DFT results

crystal, symmetry, system, method, remark, result
body-centered cubic W, -, r2SCAN structure, HSE06 + Boltzmann transport with a constant mean free path, the same calculation in r2SCAN missed its lab check; the mean Hall coefficient's sign depends on the scattering that is assumed, "ordinary RH at 295 K (low-field limit, negative if electron-like) -0.969 ×10⁻¹⁰ m³/C"
InGaZnO4, P2/m, "substitutional Li impurity at the Zn site (Li_Zn), with its cations ordered, net spin 1 μB at charge 0 and 0 μB at charge -1", r2SCAN, depends on the cell's size; from an extrapolated curve; such values missed their lab check, "Franck–Condon shift dFC in charge state 0, from the geometry of charge state -1 0.29 eV; Huang–Rhys factor in charge state 0, starting from the geometry of charge state -1 5.0"
H_i in the interfacial region of Si3N4 on Si(001), -, "0.3 Å into the Si from interface 2, bonded to 1 N at charge +1, bonded to 1 N at charge -1", HISS, "one site in one model; one charge is only metastable; the H stays a proton, with its electrons on the stack's own atoms; the same calculation in HSE06 missed its lab check", "ε(0/-1) − E_VBM, Si 1.53 eV"
an isolated pair of neutral Ne and Tl atoms, -, "lowest electronic state found, head-on collision, by centre-of-mass energy", scalar-relativistic LDA, not checked against measurements, closest-approach distance at 300 eV 0.762 Å; closest-approach distance at 1000 eV 0.536 Å; closest-approach distance at 3000 eV 0.366 Å